MgInAlTe4 (I-4), -1% uniaxial strain along [100] / GGA-PBEsol / min. optical phonon freq. at Γ (imag. as negative) 51.04 1/cm / mean high-frequency relative permittivity 8.625 / long-wavelength index of refraction (isotropic average) 2.937
Cd5Se2Te3 (R3m) / GGA-PBEsol / min. optical phonon freq. at Γ (imag. as negative) 21.09 1/cm
In$_5$AlAs$_3$Bi$_3$ (No. 156), lattice parameters set to In$_5$AlAs$_3$Sb$_3$ values / r²SCAN / min. optical phonon freq. at Γ (imag. as negative) 17.74 1/cm
ZnNiCo$_2$N (No. 123) / PET-OMat-S (machine-learned potential) / min. optical phonon freq. at Γ (imag. as negative) 148.1 1/cm
Al$_6$NbZr (No. 65) / MACE-MPA-0 (machine-learned potential) / min. optical phonon freq. at Γ (imag. as negative) 152.3 1/cm
ZrHfSe$_3$Te (No. 156), -2.25% axial strain along [1-100] at fixed cross-section / rVV10 / min. optical phonon freq. at Γ (imag. as negative) 23.07 1/cm
HfCaO$_3$ (No. 63) / MACE-MPA-0 (machine-learned potential) / min. optical phonon freq. at Γ (imag. as negative) 63.24 1/cm
Zn$_2$Cd$_3$S$_4$Se (No. 160), -0.5% uniaxial deformation along [11-20] / Stillinger-Weber (force field) / min. optical phonon freq. at Γ (imag. as negative) 47.32 1/cm
LaCuAgGe2 (I-4m2) / PET-OMat-S (machine-learned potential) / min. optical phonon freq. at Γ (imag. as negative) 52.47 1/cm
Sn$_3$PtS$_8$ (No. 166) / PET-MAD-S 1.6 (machine-learned potential) / min. optical phonon freq. at Γ (imag. as negative) 71.18 1/cm / Tr(κ$_L$)/3 at room temperature 8.497 W/(m·K) / lattice thermal conductivity perpendicular to the c axis at room temperature 7.491 W/(m·K) / κ$_L$,c(300 K) 10.51 W/(m·K) / average κ$_L$ at room temperature (isotopically pure) 8.666 W/(m·K)
HgCd$_2$Mg$_2$Te$_5$ (No. 160), (0001)-plane biaxial strain: -1.2% / HSE / min. optical phonon freq. at Γ (imag. as negative) 19.53 1/cm
LaAg2Al2 (I4/mmm), +3% uniaxial strain along [110] / vdW-DF3-opt2 / min. optical phonon freq. at Γ (imag. as negative) 45.29 1/cm
RbCs$_3$Br$_4$ (No. 65) / PET-OMAD-S+D3(BJ) (machine-learned potential) / min. optical phonon freq. at Γ (imag. as negative) 19.83 1/cm
Pb3Hg2Se3Te2 (Cm) / GGA-PBEsol / min. optical phonon freq. at Γ (imag. as negative) 15.69 1/cm
In$_2$RuFeSc$_2$ (No. 38), +3.6% axial strain along [100] at fixed cross-section / SOGGA / min. optical phonon freq. at Γ (imag. as negative) 107.2 1/cm
Mo$_2$YLaN$_6$ (No. 38) / GGA-PBEsol / min. optical phonon freq. at Γ (imag. as negative) 83.98 1/cm